First-principles data

Zn2PbGeN4 (No. 31), (010) surface; DFT-r2SCAN; ionization potential 5.56 eV
hP12-tungsten diboride; DFT-PBEsol; formation energy -0.38 eV/atom
AgY2KS4 (No. 63); r2SCAN+rVV10; volume 23.6 Å³/atom
Hf2NbTl (Cmcm); DFT-r2SCAN; bulk modulus 121 GPa
GaInO3 (No. 73); DFT-r2SCAN; shear modulus 74 GPa; Young's modulus 197 GPa
2D layered perovskite cesium antimony iodide; r2SCAN+rVV10; density 4.69 g/cm³; energy above competing phases -46 meV/atom; cohesive energy 2.53 eV/atom
chalcopyrite cadmium tin phosphide, (213) surface; DFT-r2SCAN (remark: may be polar); surface energy 0.83 J/m2
Cd3O2S (No. 9); DFT-r2SCAN; shear modulus 16 GPa; Young's modulus 45 GPa
RhSbSe (P213); DFT-HSE06; calculated band gap 1.19 eV
Pb2Ti3O8 (C2/m), neutral O vacancy, O-rich; r2SCAN+rVV10; formation energy 4.95 eV
triclinic bismuth tantalate, P interstitial; r2SCAN, against HSE06's band edges; defect's donor level, below the conduction-band bottom 1.21 eV; defect's deepest level, from the nearer band edge 1.27 eV
Cs4SrH6 (R-3c); DFT-HSE06; magnetic moment 0.00 μB/atom